Calculated properties

formula	case	theory	remark	result
gas-phase reaction MoOCl4 + C6H5OH → Mo(OC6H5)(OH)Cl4	second reactant: a molecular model of a phenolic hydroxyl; surface modeled: an oxidised carbon mask, or a resist	ωB97X-D3(BJ)	-	entropy of activation at 298 K with respect to the free reactants (singlet channel, 1 bar standard state) -182.3 J/(mol K); zero-point vibrational energy contribution to the enthalpy of activation from separated reactants along the singlet path -6.5 kJ/mol
gas-phase oxidative addition Ir(EtCp) + NH3 → IrH(EtCp)(NH2)	-	ωB97X-D3(BJ)	-	entropy of activation at 298 K with respect to the free reactants (singlet channel, 1 bar standard state) -170.9 J/(mol K); zero-point vibrational energy contribution to the enthalpy of activation from separated reactants along the singlet path -0.8 kJ/mol
the gas-phase oxidative addition NbCp(CO)3 + Si2H6 → Nb(SiH3)2Cp(CO)3	-	ωB97X-D3(BJ)	-	entropy of activation at 298 K with respect to the free reactants (singlet channel, 1 bar standard state) -183.5 J/(mol K); zero-point vibrational energy contribution to the enthalpy of activation from separated reactants along the singlet path 7.2 kJ/mol
ZrCl$_4$ + H$_2$O$_2$ → Zr(OOH)Cl$_3$ + HCl (gas-phase protonolysis)	-	ωB97X-D3(BJ)	-	entropy of activation at 298 K with respect to the free reactants (singlet channel, 1 bar standard state) -158.9 J/(mol K); zero-point vibrational energy contribution to the enthalpy of activation from separated reactants along the singlet path -6.4 kJ/mol
the gas-phase reaction Si(OCH3)3(CH2CH2CH3) + HOSiH2OSiH2OH → Si(OCH3)2(CH2CH2CH3)(OSiH2OSiH2OH) + CH3OH	path: proton relay through the neighboring OH; second reactant: a molecular model of a pair of neighbouring silanols; surface modeled: silica	ωB97X-D3(BJ)	-	entropy of activation at 298 K with respect to the free reactants (singlet channel, 1 bar standard state) -260.9 J/(mol K); zero-point vibrational energy contribution to the enthalpy of activation from separated reactants along the singlet path 0.0 kJ/mol
SiH$_2$Cl$_2$ + N$_2$H$_4$ → SiH$_2$ClNHNH$_2$ + HCl (gas-phase protonolysis)	-	ωB97X-D3(BJ)	-	entropy of activation at 298 K with respect to the free reactants (singlet channel, 1 bar standard state) -158.5 J/(mol K); zero-point vibrational energy contribution to the enthalpy of activation from separated reactants along the singlet path -4.4 kJ/mol
gas-phase reaction HfI4 + Si(OCH3)(OSiH3)3 → Hf(OSi(OSiH3)3)I3 + CH3I	second reactant: a molecular model of a methoxy group; surface modeled: silica	ωB97X-D3(BJ)	another of the model's groups binds in the highest saddle, which may lie too low	entropy of activation at 298 K with respect to the free reactants (singlet channel, 1 bar standard state) -230.0 J/(mol K); zero-point vibrational energy contribution to the enthalpy of activation from separated reactants along the singlet path -2.7 kJ/mol
gas-phase formation of CoCl(CO)$_3$ and SiH$_2$ClCH$_2$CHCH$_2$ from Co(CH$_2$CHCH$_2$)(CO)$_3$ and SiH$_2$Cl$_2$ via ligand exchange	-	ωB97X-D3(BJ)	-	entropy of activation at 298 K with respect to the free reactants (singlet channel, 1 bar standard state) -175.1 J/(mol K); zero-point vibrational energy contribution to the enthalpy of activation from separated reactants along the singlet path 1.7 kJ/mol
the gas-phase reaction Hf(CH3)2Cp2 + cyclo[CH2SiH2CH2SiH2] → Hf(CH2SiH2CH2SiH2(cyclo[CHCHCHCHCH]))(CH3)2Cp	second reactant: a molecular model of a carbosilane ring of two Si; surface modeled: a low-k organosilicate	ωB97X-D3(BJ)	another of the model's groups binds in the highest saddle, which may lie too low	entropy of activation at 298 K with respect to the free reactants (singlet channel, 1 bar standard state) -201.4 J/(mol K); zero-point vibrational energy contribution to the enthalpy of activation from separated reactants along the singlet path 7.4 kJ/mol
gas-phase conversion of GaF$_3$ to Ga(SiHCl$_2$)F$_2$ via silylation by SiH$_2$Cl$_2$ with release of HF	-	ωB97X-D3(BJ)	-	entropy of activation at 298 K with respect to the free reactants (singlet channel, 1 bar standard state) -147.6 J/(mol K); zero-point vibrational energy contribution to the enthalpy of activation from separated reactants along the singlet path -5.1 kJ/mol
MoO$_2$(N(CH$_3$)$_2$)I + SiH$_3$I channel of the bimolecular gas-phase MoO$_2$I$_2$ + SiH$_3$N(CH$_3$)$_2$ reaction	-	ωB97X-D3(BJ)	-	entropy of activation at 298 K with respect to the free reactants (singlet channel, 1 bar standard state) -200.2 J/(mol K); zero-point vibrational energy contribution to the enthalpy of activation from separated reactants along the singlet path 4.9 kJ/mol
the gas-phase addition Ta((CH3)3CN)(N(CH3)2)3 + SiH4 → TaH(SiH3NC(CH3)3)(N(CH3)2)3	-	ωB97X-D3(BJ)	-	entropy of activation at 298 K with respect to the free reactants (singlet channel, 1 bar standard state) -168.3 J/(mol K); zero-point vibrational energy contribution to the enthalpy of activation from separated reactants along the singlet path 11.7 kJ/mol
the gas-phase ligand exchange MoO2I2 + SiH2Cl2 → MoO2ClI + SiH2ClI	-	ωB97X-D3(BJ)	-	entropy of activation at 298 K with respect to the free reactants (singlet channel, 1 bar standard state) -175.8 J/(mol K); zero-point vibrational energy contribution to the enthalpy of activation from separated reactants along the singlet path 2.3 kJ/mol
the gas-phase silylation TaCl5 + SiHCl3 → Ta(SiCl3)Cl4 + HCl	-	ωB97X-D3(BJ)	-	entropy of activation at 298 K with respect to the free reactants (singlet channel, 1 bar standard state) -175.1 J/(mol K); zero-point vibrational energy contribution to the enthalpy of activation from separated reactants along the singlet path -4.7 kJ/mol
gas-phase oxidative addition Rh(C2H4)Cp + NH3 → RhH(C2H4)(NH2)Cp	-	ωB97X-D3(BJ)	-	entropy of activation at 298 K with respect to the free reactants (singlet channel, 1 bar standard state) -154.0 J/(mol K); zero-point vibrational energy contribution to the enthalpy of activation from separated reactants along the singlet path 0.9 kJ/mol
gas-phase reaction HfCpCl3 + cyclo[OSiH2OSiH2] → Hf(OSiH2OSiH2(cyclo[CHCHCHCHCH]))Cl3	second reactant: a molecular model of a siloxane ring of two Si; surface modeled: silica	ωB97X-D3(BJ)	-	entropy of activation at 298 K with respect to the free reactants (singlet channel, 1 bar standard state) -184.3 J/(mol K); zero-point vibrational energy contribution to the enthalpy of activation from separated reactants along the singlet path 0.3 kJ/mol
gas-phase addition of SiH$_2$Cl$_2$ to MoO$_2$F$_2$ to form MoO(SiH$_2$ClO)ClF$_2$	-	ωB97X-D3(BJ)	-	entropy of activation at 298 K with respect to the free reactants (singlet channel, 1 bar standard state) -176.7 J/(mol K); zero-point vibrational energy contribution to the enthalpy of activation from separated reactants along the singlet path 4.2 kJ/mol
gas-phase abstraction pathway from WOCl$_4$ + CH$_3$ to WOCl$_3$ + CH$_3$Cl	-	ωB97X-D3(BJ)	-	ΔS‡(298 K, 1 bar) relative to separated reactants on the doublet surface -119.6 J/(mol K); ZPE(TS) − ΣZPE(isolated reactants) for the doublet path 8.8 kJ/mol
MoF$_6$ + H$_2$O$_2$ → Mo(OOH)F$_5$ + HF (gas-phase protonolysis)	-	ωB97X-D3(BJ)	-	entropy of activation at 298 K with respect to the free reactants (singlet channel, 1 bar standard state) -163.8 J/(mol K); zero-point vibrational energy contribution to the enthalpy of activation from separated reactants along the singlet path 0.4 kJ/mol
the gas-phase ligand exchange MoOCl4 + SiH(CH3)3 → MoH(O)Cl3 + SiCl(CH3)3	-	ωB97X-D3(BJ)	-	entropy of activation at 298 K with respect to the free reactants (singlet channel, 1 bar standard state) -169.0 J/(mol K); zero-point vibrational energy contribution to the enthalpy of activation from separated reactants along the singlet path 3.8 kJ/mol
gas-phase reaction NH3 + Si(OCH3)(OSiH3)3 → Si(OH)(OSiH3)3 + CH3NH2	second reactant: a molecular model of a methoxy group; surface modeled: silica	ωB97X-D3(BJ)	-	entropy of activation at 298 K with respect to the free reactants (singlet channel, 1 bar standard state) -163.9 J/(mol K); zero-point vibrational energy contribution to the enthalpy of activation from separated reactants along the singlet path 6.0 kJ/mol
homogeneous gas reaction in which Ir(CH$_2$CHCH$_2$)(CO)$_3$ oxidatively adds NH$_3$ to afford IrH(CH$_2$CHCH$_2$)(NH$_2$)(CO)$_3$	-	ωB97X-D3(BJ)	-	entropy of activation at 298 K with respect to the free reactants (singlet channel, 1 bar standard state) -135.4 J/(mol K); zero-point vibrational energy contribution to the enthalpy of activation from separated reactants along the singlet path -4.7 kJ/mol
gas-phase reaction Mo(cyclo[CH2CHCHCHCHCHCH])(CO)2 + B(OH)(OSiH3)2 → MoH(cyclo[CH2CHCHCHCHCHCH])(OB(OSiH3)2)(CO)2	second reactant: a molecular model of boron's hydroxyl; surface modeled: silica	ωB97X-D3(BJ)	-	entropy of activation at 298 K with respect to the free reactants (singlet channel, 1 bar standard state) -195.1 J/(mol K); zero-point vibrational energy contribution to the enthalpy of activation from separated reactants along the singlet path -9.1 kJ/mol
the gas-phase silylation SiCl(CH3)3 + SiH4 → CH3SiCl(CH3)SiH3 + CH4	-	ωB97X-D3(BJ)	-	entropy of activation at 298 K with respect to the free reactants (singlet channel, 1 bar standard state) -137.2 J/(mol K); zero-point vibrational energy contribution to the enthalpy of activation from separated reactants along the singlet path 2.9 kJ/mol
gas-phase abstraction Ru(C6H6)(chd) + NH2 → Ru(cyclo[CH2CHCHCHCHCH])(C6H6) + NH3	chd: 1,3-cyclohexadiene	ωB97X-D3(BJ)	-	ΔS‡(298 K, 1 bar) relative to separated reactants on the doublet surface -147.4 J/(mol K); ZPE(TS) − ΣZPE(isolated reactants) for the doublet path -2.9 kJ/mol
gas-phase reaction Ti(N(CH3)2)4 + cyclo[NHSiH2NHSiH2] → Ti(cyclo[NSiH2NHSiH2])(N(CH3)2)3 + HN(CH3)2	second reactant: a molecular model of a silazane ring of two Si; surface modeled: silicon nitride	ωB97X-D3(BJ)	a structure keeps a stray imaginary mode	entropy of activation at 298 K with respect to the free reactants (singlet channel, 1 bar standard state) -202.9 J/(mol K); zero-point vibrational energy contribution to the enthalpy of activation from separated reactants along the singlet path 1.5 kJ/mol
the gas-phase silylation Cu(acac)2 + Si2H6 → Cu(SiH3)(acac) + SiH3OC(CH3)(CHC(CH3)(O))	acac: acetylacetonate	ωB97X-D3(BJ)	-	ΔS‡(298 K, 1 bar) relative to separated reactants on the doublet surface -160.2 J/(mol K); ZPE(TS) − ΣZPE(isolated reactants) for the doublet path 4.4 kJ/mol
protolytic ligand substitution of TiBr$_4$(g) with HN(CH$_3$)$_2$(g) that produces Ti(N(CH$_3$)$_2$)Br$_3$(g) and releases HBr(g)	-	ωB97X-D3(BJ)	-	entropy of activation at 298 K with respect to the free reactants (singlet channel, 1 bar standard state) -148.6 J/(mol K); zero-point vibrational energy contribution to the enthalpy of activation from separated reactants along the singlet path -13.8 kJ/mol
gas-phase reaction Si(OCH3)3(CH2CH2CH3) + SiH3NHSiH3 → Si(OCH3)2(N(SiH3)2)(CH2CH2CH3) + CH3OH	second reactant: a molecular model of an imide bridge; surface modeled: silicon nitride	ωB97X-D3(BJ)	-	entropy of activation at 298 K with respect to the free reactants (singlet channel, 1 bar standard state) -230.2 J/(mol K); zero-point vibrational energy contribution to the enthalpy of activation from separated reactants along the singlet path 1.9 kJ/mol
the gas-phase protolysis GeCl4 + HI → GeCl3I + HCl	-	ωB97X-D3(BJ)	-	entropy of activation at 298 K with respect to the free reactants (singlet channel, 1 bar standard state) -131.6 J/(mol K); zero-point vibrational energy contribution to the enthalpy of activation from separated reactants along the singlet path -2.1 kJ/mol
gas-phase conversion of AlH(CH$_3$)$_2$ to Al(SiH$_3$)(CH$_3$)$_2$ via silylation by SiH$_4$ with release of H$_2$	-	ωB97X-D3(BJ)	-	entropy of activation at 298 K with respect to the free reactants (singlet channel, 1 bar standard state) -140.6 J/(mol K); zero-point vibrational energy contribution to the enthalpy of activation from separated reactants along the singlet path 4.0 kJ/mol
Zn(CH$_3$)$_2$ + HCOOH → Zn(HCOO)(CH$_3$) + CH$_4$ (gas-phase protonolysis)	-	ωB97X-D3(BJ)	-	entropy of activation at 298 K with respect to the free reactants (singlet channel, 1 bar standard state) -157.2 J/(mol K); zero-point vibrational energy contribution to the enthalpy of activation from separated reactants along the singlet path -6.6 kJ/mol